Simulation summary

Ag7Al in P-1 by EAM (force field) → softest optical mode frequency at q = 0 (negative if unstable) 69.75 1/cm